Calculated properties

| Crystal | Space group | Functional | Result |
|---|---|---|---|
| Dy2GaRu2Si3 | P2_1/m, #11 | r2SCAN | density 7.87 g cm⁻³; energy relative to the most stable decomposition products 23 meV per atom; DOS(EF) 0.32 per eV per atom |
| O4S5ThY2Zn4 | P-4m2, #115 | r2SCAN | density 5.24 g cm⁻³; energy relative to the most stable decomposition products 60 meV per atom; cohesive energy 5.19 eV/atom |
| GePd3Sn2 | P2_1/c, #14 | r2SCAN | density 9.49 g cm⁻³; energy relative to the most stable decomposition products 4 meV per atom; cohesive energy 4.25 eV/atom; DOS(EF) 0.26 per eV per atom |
| AsC3Hf2Ta2 | P6_3/mmc, #194 | PBEsol | density 13.24 g cm⁻³; energy relative to the most stable decomposition products 45 meV per atom; DOS(EF) 0.50 per eV per atom |
| AlAu6Se2 | P2_1/m, #11 | r2SCAN | density 12.07 g cm⁻³; energy relative to the most stable decomposition products 137 meV per atom; cohesive energy 3.41 eV/atom; DOS(EF) 0.27 per eV per atom |
| Sc4Al2O9 | P21/c | PBEsol | density 3.67 g cm⁻³; energy relative to the most stable decomposition products 104 meV per atom |
| Al3AsS3 | P3m1, #156 | r2SCAN+rVV10 | density 2.94 g cm⁻³; energy relative to the most stable decomposition products 93 meV per atom; cohesive energy 4.34 eV/atom |
| HIn2S6Ta3 | P-3c1, #165 | r2SCAN+rVV10 | density 6.59 g cm⁻³; cohesive energy 5.23 eV/atom; DOS(EF) 0.126 per eV per atom |
| Ba2O7Ta2 | Fd-3m, #227 | r2SCAN | density 7.69 g cm⁻³; energy relative to the most stable decomposition products 159 meV per atom; cohesive energy 6.77 eV/atom |
| LaP2Pt6Sr | P4mm, #99 | r2SCAN | density 13.19 g cm⁻³; energy relative to the most stable decomposition products 19 meV per atom; cohesive energy 5.69 eV/atom; DOS(EF) 0.59 per eV per atom |
| Co2TaAl | Fm-3m | r2SCAN | density 10.42 g cm⁻³; energy relative to the most stable decomposition products -102 meV per atom; cohesive energy 5.75 eV/atom; DOS(EF) 0.19 per eV per atom |
| AsFr3Se3W | Pnma, #62 | r2SCAN | density 5.79 g cm⁻³; energy relative to the most stable decomposition products -20 meV per atom |